Calculated properties

Task: estimate the HSE06 hybrid DFT result for CsKAgNbS4 [I-4, tetragonal].
Answer: calculated energy gap 2.10 eV

Q: What does r2SCAN meta-GGA give for Rb2MgZn2Si2H10 [P-1]?
A: The average volume per atom is 15.6 Å3/atom.

Task: estimate the r²SCAN+U result for Mg6VO8 [I4/mmm, tetragonal].
Answer: D_calc 3.64 g/cm3 and energy relative to the most stable decomposition products 25 meV/atom

Task: estimate the r2SCAN meta-GGA result for Lu3Au3Sb4 [I-43d].
Answer: bulk modulus K 90 GPa

Task: estimate the r2SCAN meta-GGA result for Fe7Co16BeSn7P [I4mm, tetragonal].
Answer: D_calc 8.95 g/cm3, energy relative to the most stable decomposition products 99 meV/atom, cohesive energy Ec 4.38 eV/atom and DOS at EF 0.16 per eV per atom

Task: estimate the r2SCAN meta-GGA result for NaCuS [P63/mmc].
Answer: ΔHf -0.80 eV/atom

Task: estimate the r2SCAN meta-GGA result for LiReO3 [Pccn, orthorhombic].
Answer: average volume per atom 9.2 Å3/atom

Task: estimate the r²SCAN+U result for FeTi4Sn3O16 [Cmmm, orthorhombic].
Answer: ΔHf -2.51 eV/atom